Calculated properties

r²SCAN+rVV10 on rescaled rev-vdW-DF2 geometries gives subsurface interstitial O under the Si-terminated Mo3Si(110) surface (the most weakly bound atom of an adsorbed layer of 10.3 O atoms/nm² (7 per cell), with the others left on the surface, most stable site up to 2.15 Å deep) (remark: the same calculation in rev-vdW-DF2 missed its lab check on pure metals; metastable, as a structure with another adatom moved lies over 1 eV lower) an energy with respect to surface-adsorbed O of 2.27 eV.
RPBE on rescaled rev-vdW-DF2 geometries predicts that subsurface interstitial O under the Al-terminated γ-TiAl(110) surface (indices of the four-atom cell, the most weakly bound atom of an adsorbed layer of 10.2 O atoms/nm² (7 per cell), with the others left on the surface, most stable site 2.15 to 5 Å deep) (remark: the same calculation in rev-vdW-DF2 missed its lab check on pure metals) has an energy with respect to surface-adsorbed O of 0.66 eV.
r²SCAN+rVV10 on rescaled rev-vdW-DF2 geometries predicts that O occupying an interstitial site under the Si-terminated (10-11) surface of hex-MoSi2 (least tightly bound of 4 adsorbed O per cell (5.6 per nm²), incorporated at its most favorable site 2.15 to 4.3 Å into the slab, with the others kept on the surface) (remark: the same calculation in rev-vdW-DF2 missed its lab check on pure metals) has an energy with respect to surface-adsorbed O of 3.58 eV.